formula & system & theory & remark & ε(+3/+1) − E$_{VBM}$ (monolayer WS$_{2}$) [eV] \\
\hline
an O vacancy with added H near the interface of amorphous HfO2 on monolayer WS2 & 1.1 Å into the amorphous HfO2 from interface 1 & r2SCAN+rVV10 & one site in one model; the passivant doesn't stay bonded at the defect; includes a wider rearrangement of the stack; the same calculation in HSE06 missed its lab check & 1.59 \\